{"formula": "an isolated pair of neutral Se and Tl atoms", "case": "lowest electronic state found, head-on collision, by centre-of-mass energy", "xc": "scalar-relativistic Hartree-Fock", "remark": "not checked against measurements; lacks spin-orbit coupling, which matters here", "r_min(E = 1 eV) [Å]": 2.034, "r_min(E = 3 eV) [Å]": 1.917, "r_min(E = 10 eV) [Å]": 1.710, "r_min(E = 30 eV) [Å]": 1.471, "r_min(E = 100 eV) [Å]": 1.191}
{"formula": "pair of neutral F and Te atoms in vacuum", "case": "lowest-lying state found, central collision (b = 0), energy in the centre-of-mass frame", "xc": "scalar-relativistic ωB97M-V", "remark": "not checked against measurements", "r_min(E = 1 eV) [Å]": 1.494, "r_min(E = 3 eV) [Å]": 1.441, "r_min(E = 10 eV) [Å]": 1.325, "r_min(E = 30 eV) [Å]": 1.164, "r_min(E = 100 eV) [Å]": 0.945, "r_min(E = 300 eV) [Å]": 0.710}
{"formula": "pair of neutral C and Se atoms in vacuum", "case": "lowest-lying state found, central collision (b = 0), energy in the centre-of-mass frame", "xc": "scalar-relativistic PBE0", "remark": "not checked against measurements", "r_min(E = 1000 eV) [Å]": 0.3758, "r_min(E = 3000 eV) [Å]": 0.2298}
{"formula": "an isolated pair of neutral Si and As atoms", "case": "lowest electronic state found, head-on collision, by centre-of-mass energy", "xc": "scalar-relativistic PBE0", "remark": "not checked against measurements", "r_min(E = 1 eV) [Å]": 1.639, "r_min(E = 3 eV) [Å]": 1.572, "r_min(E = 10 eV) [Å]": 1.426, "r_min(E = 30 eV) [Å]": 1.215, "r_min(E = 100 eV) [Å]": 0.931, "r_min(E = 300 eV) [Å]": 0.702}
{"formula": "pair of neutral Na and Zn atoms in vacuum", "case": "lowest-lying state found, central collision (b = 0), energy in the centre-of-mass frame", "xc": "scalar-relativistic PBE0", "remark": "not checked against measurements", "r_min(E = 1 eV) [Å]": 2.171, "r_min(E = 3 eV) [Å]": 1.829, "r_min(E = 10 eV) [Å]": 1.430, "r_min(E = 30 eV) [Å]": 1.132, "r_min(E = 100 eV) [Å]": 0.873, "r_min(E = 300 eV) [Å]": 0.646}
{"formula": "an isolated pair of neutral Nb and W atoms", "case": "lowest electronic state found, head-on collision, by centre-of-mass energy", "xc": "scalar-relativistic LDA", "remark": "not checked against measurements; lacks spin-orbit coupling, which matters here", "r_min(E = 1 eV) [Å]": 1.592, "r_min(E = 3 eV) [Å]": 1.558, "r_min(E = 10 eV) [Å]": 1.476, "r_min(E = 30 eV) [Å]": 1.342, "r_min(E = 100 eV) [Å]": 1.139}
{"formula": "pair of neutral Cd and Au atoms in vacuum", "case": "lowest-lying state found, central collision (b = 0), energy in the centre-of-mass frame", "xc": "scalar-relativistic ωB97M-V", "remark": "not checked against measurements", "r_min(E = 1000 eV) [Å]": 0.754, "r_min(E = 3000 eV) [Å]": 0.555}
{"formula": "an isolated pair of neutral C and Tl atoms", "case": "lowest electronic state found, head-on collision, by centre-of-mass energy", "xc": "scalar-relativistic MP2", "remark": "not checked against measurements", "r_min(E = 300 eV) [Å]": 0.672, "r_min(E = 1000 eV) [Å]": 0.4612, "r_min(E = 3000 eV) [Å]": 0.3053}
{"formula": "an isolated pair of neutral Os and Pt atoms", "case": "lowest electronic state found, head-on collision, by centre-of-mass energy", "xc": "scalar-relativistic Hartree-Fock", "remark": "not checked against measurements; lacks spin-orbit coupling, which matters here", "r_min(E = 1 eV) [Å]": 2.047, "r_min(E = 3 eV) [Å]": 1.941, "r_min(E = 10 eV) [Å]": 1.736, "r_min(E = 30 eV) [Å]": 1.497, "r_min(E = 100 eV) [Å]": 1.236, "r_min(E = 300 eV) [Å]": 1.009}
{"formula": "an isolated pair of neutral Ne and Ru atoms", "case": "lowest electronic state found, head-on collision, by centre-of-mass energy", "xc": "scalar-relativistic Hartree-Fock", "remark": "not checked against measurements", "r_min(E = 1000 eV) [Å]": 0.4793, "r_min(E = 3000 eV) [Å]": 0.3135}
{"formula": "pair of neutral Mn and Bi atoms in vacuum", "case": "lowest-lying state found, central collision (b = 0), energy in the centre-of-mass frame", "xc": "scalar-relativistic LDA", "remark": "not checked against measurements; lacks spin-orbit coupling, which matters here", "r_min(E = 1 eV) [Å]": 1.928, "r_min(E = 3 eV) [Å]": 1.835, "r_min(E = 10 eV) [Å]": 1.659, "r_min(E = 30 eV) [Å]": 1.436, "r_min(E = 100 eV) [Å]": 1.156}
{"formula": "an isolated pair of neutral P and K atoms", "case": "lowest electronic state found, head-on collision, by centre-of-mass energy", "xc": "scalar-relativistic r²SCAN", "remark": "not checked against measurements", "r_min(E = 1 eV) [Å]": 2.097, "r_min(E = 3 eV) [Å]": 1.843, "r_min(E = 10 eV) [Å]": 1.500, "r_min(E = 30 eV) [Å]": 1.231, "r_min(E = 100 eV) [Å]": 0.957, "r_min(E = 300 eV) [Å]": 0.679}
{"formula": "pair of neutral Ni and Sn atoms in vacuum", "case": "lowest-lying state found, central collision (b = 0), energy in the centre-of-mass frame", "xc": "scalar-relativistic r²SCAN", "remark": "not checked against measurements", "r_min(E = 1 eV) [Å]": 1.797, "r_min(E = 3 eV) [Å]": 1.715, "r_min(E = 10 eV) [Å]": 1.555, "r_min(E = 30 eV) [Å]": 1.348, "r_min(E = 100 eV) [Å]": 1.095, "r_min(E = 300 eV) [Å]": 0.858}
{"formula": "pair of neutral Ga and Lu atoms in vacuum", "case": "lowest-lying state found, central collision (b = 0), energy in the centre-of-mass frame", "xc": "scalar-relativistic LDA", "remark": "not checked against measurements", "r_min(E = 1000 eV) [Å]": 0.654, "r_min(E = 3000 eV) [Å]": 0.4785}
{"formula": "pair of neutral Nb and Hg atoms in vacuum", "case": "lowest-lying state found, central collision (b = 0), energy in the centre-of-mass frame", "xc": "scalar-relativistic ωB97M-V", "remark": "not checked against measurements", "r_min(E = 1 eV) [Å]": 2.297, "r_min(E = 3 eV) [Å]": 2.093, "r_min(E = 10 eV) [Å]": 1.813, "r_min(E = 30 eV) [Å]": 1.531, "r_min(E = 100 eV) [Å]": 1.228, "r_min(E = 300 eV) [Å]": 0.978}
{"formula": "pair of neutral As and Au atoms in vacuum", "case": "lowest-lying state found, central collision (b = 0), energy in the centre-of-mass frame", "xc": "scalar-relativistic LDA", "remark": "not checked against measurements", "r_min(E = 1 eV) [Å]": 1.778, "r_min(E = 3 eV) [Å]": 1.714, "r_min(E = 10 eV) [Å]": 1.578, "r_min(E = 30 eV) [Å]": 1.392, "r_min(E = 100 eV) [Å]": 1.152, "r_min(E = 300 eV) [Å]": 0.924}
{"formula": "pair of neutral Sb and Re atoms in vacuum", "case": "lowest-lying state found, central collision (b = 0), energy in the centre-of-mass frame", "xc": "scalar-relativistic MP2", "remark": "not checked against measurements; lacks spin-orbit coupling, which matters here", "r_min(E = 1 eV) [Å]": 2.000, "r_min(E = 3 eV) [Å]": 1.911, "r_min(E = 10 eV) [Å]": 1.745, "r_min(E = 30 eV) [Å]": 1.536, "r_min(E = 100 eV) [Å]": 1.250}
{"formula": "pair of neutral As and Rb atoms in vacuum", "case": "lowest-lying state found, central collision (b = 0), energy in the centre-of-mass frame", "xc": "scalar-relativistic CCSD(T)", "remark": "not checked against measurements", "r_min(E = 1 eV) [Å]": 2.323, "r_min(E = 3 eV) [Å]": 2.050, "r_min(E = 10 eV) [Å]": 1.712, "r_min(E = 30 eV) [Å]": 1.421, "r_min(E = 100 eV) [Å]": 1.112, "r_min(E = 300 eV) [Å]": 0.844}
{"formula": "pair of neutral P and As atoms in vacuum", "case": "lowest-lying state found, central collision (b = 0), energy in the centre-of-mass frame", "xc": "scalar-relativistic r²SCAN", "remark": "not checked against measurements", "r_min(E = 1 eV) [Å]": 1.576, "r_min(E = 3 eV) [Å]": 1.526, "r_min(E = 10 eV) [Å]": 1.406, "r_min(E = 30 eV) [Å]": 1.221, "r_min(E = 100 eV) [Å]": 0.949, "r_min(E = 300 eV) [Å]": 0.712}
{"formula": "pair of neutral Be and V atoms in vacuum", "case": "lowest-lying state found, central collision (b = 0), energy in the centre-of-mass frame", "xc": "scalar-relativistic CCSD(T)", "remark": "not checked against measurements", "r_min(E = 3000 eV) [Å]": 0.1658}
{"formula": "pair of neutral Mn and Cu atoms in vacuum", "case": "lowest-lying state found, central collision (b = 0), energy in the centre-of-mass frame", "xc": "scalar-relativistic r²SCAN", "remark": "not checked against measurements", "r_min(E = 1000 eV) [Å]": 0.523, "r_min(E = 3000 eV) [Å]": 0.3696}
{"formula": "pair of neutral Sb and I atoms in vacuum", "case": "lowest-lying state found, central collision (b = 0), energy in the centre-of-mass frame", "xc": "scalar-relativistic r²SCAN", "remark": "not checked against measurements", "r_min(E = 1000 eV) [Å]": 0.743, "r_min(E = 3000 eV) [Å]": 0.534}
{"formula": "pair of neutral Cl and Kr atoms in vacuum", "case": "lowest-lying state found, central collision (b = 0), energy in the centre-of-mass frame", "xc": "scalar-relativistic PBE0", "remark": "not checked against measurements", "r_min(E = 1000 eV) [Å]": 0.530, "r_min(E = 3000 eV) [Å]": 0.3544}
{"formula": "pair of neutral Nb and Xe atoms in vacuum", "case": "lowest-lying state found, central collision (b = 0), energy in the centre-of-mass frame", "xc": "scalar-relativistic Hartree-Fock", "remark": "not checked against measurements", "r_min(E = 1000 eV) [Å]": 0.713, "r_min(E = 3000 eV) [Å]": 0.509}
{"formula": "pair of neutral Se and Pd atoms in vacuum", "case": "lowest-lying state found, central collision (b = 0), energy in the centre-of-mass frame", "xc": "scalar-relativistic LDA", "remark": "not checked against measurements", "r_min(E = 1000 eV) [Å]": 0.639, "r_min(E = 3000 eV) [Å]": 0.4606}
{"formula": "pair of neutral In and Cs atoms in vacuum", "case": "lowest-lying state found, central collision (b = 0), energy in the centre-of-mass frame", "xc": "scalar-relativistic PBE0", "remark": "not checked against measurements", "r_min(E = 1000 eV) [Å]": 0.739, "r_min(E = 3000 eV) [Å]": 0.532}
{"formula": "pair of neutral S and Hg atoms in vacuum", "case": "lowest-lying state found, central collision (b = 0), energy in the centre-of-mass frame", "xc": "scalar-relativistic PBE0", "remark": "not checked against measurements", "r_min(E = 1000 eV) [Å]": 0.604, "r_min(E = 3000 eV) [Å]": 0.4231}
{"formula": "pair of neutral P and Mn atoms in vacuum", "case": "lowest-lying state found, central collision (b = 0), energy in the centre-of-mass frame", "xc": "scalar-relativistic r²SCAN", "remark": "not checked against measurements", "r_min(E = 1000 eV) [Å]": 0.4571, "r_min(E = 3000 eV) [Å]": 0.3015}
{"formula": "pair of neutral Sr and Cs atoms in vacuum", "case": "lowest-lying state found, central collision (b = 0), energy in the centre-of-mass frame", "xc": "scalar-relativistic LDA", "remark": "not checked against measurements", "r_min(E = 1000 eV) [Å]": 0.703, "r_min(E = 3000 eV) [Å]": 0.4971}
{"formula": "pair of neutral K and Nb atoms in vacuum", "case": "lowest-lying state found, central collision (b = 0), energy in the centre-of-mass frame", "xc": "scalar-relativistic MP2", "remark": "not checked against measurements", "r_min(E = 10 eV) [Å]": 1.641, "r_min(E = 30 eV) [Å]": 1.364, "r_min(E = 100 eV) [Å]": 1.061, "r_min(E = 300 eV) [Å]": 0.812, "r_min(E = 1000 eV) [Å]": 0.561, "r_min(E = 3000 eV) [Å]": 0.384}
{"formula": "pair of neutral S and Mo atoms in vacuum", "case": "lowest-lying state found, central collision (b = 0), energy in the centre-of-mass frame", "xc": "scalar-relativistic Hartree-Fock", "remark": "not checked against measurements", "r_min(E = 1000 eV) [Å]": 0.539, "r_min(E = 3000 eV) [Å]": 0.3673}
{"formula": "pair of neutral Mg and Cr atoms in vacuum", "case": "lowest-lying state found, central collision (b = 0), energy in the centre-of-mass frame", "xc": "scalar-relativistic r²SCAN", "remark": "not checked against measurements", "r_min(E = 1000 eV) [Å]": 0.4224, "r_min(E = 3000 eV) [Å]": 0.2727}